Simulation summary

When B1 neptunium antimonide is calculated with optB88-vdW (remark: doubtful: differences from other cells or methods may come from unequal k-meshes, smearings or other settings), the elastic stiffness constant C11 is 144.1 GPa, the elastic stiffness constant C12 is 31.39 GPa and the elastic stiffness constant C44 is -17.59 GPa.